First-principles data

When N occupying the oxygen site in a-InGaZnO4 cooled from the melt at 3 K/ps (at an O site originally bonded to Ga at 1.89 Å, Ga at 1.89 Å, Ga at 1.92 Å) is calculated with HSE06 hybrid DFT (remark: a learned potential made the glass; not checked against measurements, and a related check on crystals missed; a single hole may be bound too weakly; one site in one model; includes a lasting rearrangement of the glass), the effective two-electron correlation energy (U_eff) is -0.63 eV.
We ran HISS on a Si vacancy near the interface of SiO2 on 4H-SiC(11-20) (2.2 Å into the 4H-SiC from interface 2, at a site bonded to 4 C) (remark: one site in one model; the defect moves or rebonds away from this site; includes a wider rearrangement of the stack; the same calculation in HSE06 missed its lab check) and found that its U_eff = E(q+1) + E(q−1) − 2E(q) at q = +1 is 1.62 eV, its U_eff = E(q+1) + E(q−1) − 2E(q) at q = 0 is -0.60 eV and its U_eff = E(q+1) + E(q−1) − 2E(q) at q = -1 is 1.35 eV.
When self-trapped holes (a peroxide at charge +2) in amorphous In-Zn oxide (In:Zn = 2:1) (on atoms within a few Å of an O site at the top of the valence band, originally bonded to Zn at 1.90 Å, Zn at 2.06 Å, In at 2.19 Å, In at 2.34 Å) is calculated with HSE06 (relaxed in HSE06) (remark: a learned potential made the glass; not checked against measurements, and a related check on crystals missed; one site in one model), the effective two-electron correlation energy (U_eff) is -0.89 eV.
We ran HISS on interstitial H near the interface of SiO2 on Si(001) (7.1 Å into the Si from interface 1, bonded to 2 Si at charge +1, bonded to 1 Si at charge -1) (remark: one site in one model; its depth differs with its charge; the same calculation in HSE06 missed its lab check) and found that its U_eff = E(q+1) + E(q−1) − 2E(q) at q = 0 is -0.24 eV.
When a single N-for-O substitution in amorphous-phase Ga2O3 (at an O site originally bonded to Ga at 1.83 Å, Ga at 1.90 Å, Ga at 1.93 Å) is calculated with r2SCAN meta-GGA (remark: a learned potential made the glass; not checked against measurements, and a related check on crystals missed; a single hole may be bound too weakly; one site in one model), the effective two-electron correlation energy (U_eff) is 0.63 eV.
We ran HSE06 (relaxed in HSE06) on O interstitial in amorphous In-Ga-Zn-O (In:Ga:Zn = 1:3:2) (at a site where it rests at charge 0 as a peroxide ion, with O bonded to Ga at 1.87 Å, Zn at 2.03 Å, and O bonded to Zn at 2.13 Å, In at 2.20 Å) (remark: a learned potential made the glass; not checked against measurements, and a related check on crystals missed; one site in one model; includes a lasting rearrangement of the glass) and found that its effective two-electron correlation energy (U_eff) is -0.86 eV.
We ran DD-PBE0 on interstitial oxygen in amorphous gallium zinc oxide (Ga:Zn = 2:1) (at a site where it rests at charge 0 as a peroxide ion, with O bonded to Ga at 1.86 Å, Ga at 1.92 Å, and O bonded to Ga at 2.04 Å, Zn at 2.11 Å) (remark: a learned potential made the glass; not checked against measurements, and a related check on crystals missed; a single hole may be bound too weakly; one site in one model; a lower form of another sort isn't counted) and found that its effective two-electron correlation energy (U_eff) is -0.70 eV.
We ran HSE06 hybrid DFT on a peroxide defect formed by hole self-trapping (charge state +2) in amorphous In-Ga-Zn-O (In:Ga:Zn = 2:1:2) (on atoms within a few Å of an O site at the top of the valence band, originally bonded to Zn at 1.98 Å, In at 2.13 Å, In at 2.14 Å) (remark: a learned potential made the glass; not checked against measurements, and a related check on crystals missed; a single hole may be bound too weakly; one site in one model; includes a lasting rearrangement of the glass) and found that its effective two-electron correlation energy (U_eff) is -0.88 eV.